{"compound": "wurtzite AlN", "space_group": "P63mc", "system": "Sc on Al's site next to interstitial N, charge -1, atom: N with 1 N at 1.49 Å, 2 Al at 1.76 to 1.88 Å and 1 Sc at 2.05 Å, part of the defect", "method": "r2SCAN ΔSCF", "remark": "such values missed their lab check", "core-level N 1s binding-energy shift (relative to the perfect crystal) [eV]": -0.80, "initial-state part of the N 1s shift (relative to the perfect crystal) [eV]": -0.72, "final-state (screening) part of the N 1s shift (relative to the perfect crystal) [eV]": -0.08}